{"compound": "non-crystalline HfO2 with 6.7 surface OH groups per square nanometer", "system": "reaction O-H* + Hf(NO3)4 → O-Hf(NO3)3* + HNO3 at a full inhibitor layer of aniline (bound by aniline + OH* → C6H6N* + H2O; 4.2 per nm²), less one molecule per cell,, at a gas pressure of 10 Pa, in a 1.19 nm² simulation cell", "method": "transition-state theory on optB88-vdW//r2SCAN+rVV10", "remark": "not checked against measurements; from a constrained structure, not a true saddle; one patch of a glass that a learned potential made; with estimated vibrations", "log10 of the net rate per site in s⁻¹, ignoring competing reactions (150 °C)": 2.1, "log10 of the net rate per site in s⁻¹, ignoring competing reactions (250 °C)": 1.0, "log10 of the net rate per site in s⁻¹, ignoring competing reactions (350 °C)": 0.3}
{"compound": "non-crystalline SiO2 with 4.1 surface OH groups per square nanometer", "system": "reaction O-H* + Ru(acac)2(CO)2 → O-Ru(acac)(CO)2* + Hacac (Ru(acac)2(CO)2 = bis(acetylacetonato)dicarbonylruthenium) at a full inhibitor layer of (dimethylamino)trimethylsilane (bound by SiMe3(NMe2) + H* → SiC3H9* + C2H7N; 2.8 per nm²), less one molecule per cell,, at a gas pressure of 10 Pa, in a 1.45 nm² simulation cell", "method": "transition-state theory on r2SCAN+rVV10", "remark": "not checked against measurements; crowded by its periodic images; from a constrained structure, not a true saddle; one patch of a glass that a learned potential made; the slab has a lower form; the top may be a constrained point on the way into the layer; with estimated vibrations", "log10 of the net rate per site in s⁻¹, ignoring competing reactions (150 °C)": -7.8, "log10 of the net rate per site in s⁻¹, ignoring competing reactions (250 °C)": -6.6, "log10 of the net rate per site in s⁻¹, ignoring competing reactions (350 °C)": -6.1}
{"compound": "clean (100)-oriented TiN surface", "system": "reaction [C6H6N]* + WOCl4 → Cl* + [C6H6N]WOCl3 at a full inhibitor layer of aniline (bound by aniline → C6H6N* + ½ H2; 4.5 per nm²), at a gas pressure of 10 Pa, in a 1.78 nm² simulation cell", "method": "transition-state theory on rev-vdW-DF2//r2SCAN+rVV10", "remark": "not checked against measurements; from a constrained structure, not a true saddle; in the adsorbed product the ligand only bridges to the surface; other bonds change too; the adsorbed precursor is ionized, so this holds only at about one per cell; the top may be a constrained point on the way into the layer; with estimated vibrations", "log10 of the net rate per site in s⁻¹, ignoring competing reactions (250 °C)": -13.6, "log10 of the net rate per site in s⁻¹, ignoring competing reactions (400 °C)": -11.0, "log10 of the net rate per site in s⁻¹, ignoring competing reactions (550 °C)": -9.3}
{"compound": "pristine Cu(111)", "system": "reaction [C6H6N]* + TiBr4 → Br* + [C6H6N]TiBr3 at a full inhibitor layer of aniline (bound by aniline → C6H6N* + ½ H2; 5.4 per nm²), at a gas pressure of 10 Pa, in a 1.48 nm² simulation cell", "method": "transition-state theory on r2SCAN+rVV10", "remark": "not checked against measurements; a lower path may exist; from a constrained structure, not a true saddle; the final products' energy is unknown; with estimated vibrations", "log10 of the net rate per site in s⁻¹, ignoring competing reactions (250 °C)": -55.9, "log10 of the net rate per site in s⁻¹, ignoring competing reactions (400 °C)": -43.5, "log10 of the net rate per site in s⁻¹, ignoring competing reactions (550 °C)": -35.6}
{"compound": "pristine W(110)", "system": "reaction HfCp(NMe2)3 → C11H22HfN3* + H* (by C-H scission; HfCp(NMe2)3 = (cyclopentadienyl)tris(dimethylamido)hafnium) at a full inhibitor layer of benzenethiol (bound by PhSH → C6H5S* + ½ H2; 2.0 per nm²), less one molecule per cell,, at a gas pressure of 10 Pa, in a 1.48 nm² simulation cell", "method": "transition-state theory on r2SCAN+rVV10", "remark": "not checked against measurements; with estimated vibrations", "log10 of the net rate per site in s⁻¹, ignoring competing reactions (150 °C)": 4.1, "log10 of the net rate per site in s⁻¹, ignoring competing reactions (250 °C)": 4.1, "log10 of the net rate per site in s⁻¹, ignoring competing reactions (350 °C)": 4.0}
{"compound": "pristine Ru(0001)", "system": "reaction Hf(NMe2)4 → Hf(NMe2)3* + NMe2* (Hf(NMe2)4 = tetrakis(dimethylamido)hafnium) at a full inhibitor layer of 1,3-diisopropylimidazol-2-ylidene (bound by IiPr → C9H15N2* + ½ H2; 1.9 per nm²), at a gas pressure of 10 Pa, in a 1.57 nm² simulation cell", "method": "transition-state theory on rev-vdW-DF2//r2SCAN+rVV10", "remark": "not checked against measurements; from a constrained structure, not a true saddle; the final products' energy is unknown; with estimated vibrations", "log10 of the net rate per site in s⁻¹, ignoring competing reactions (150 °C)": -57.0, "log10 of the net rate per site in s⁻¹, ignoring competing reactions (250 °C)": -47.4, "log10 of the net rate per site in s⁻¹, ignoring competing reactions (350 °C)": -40.8}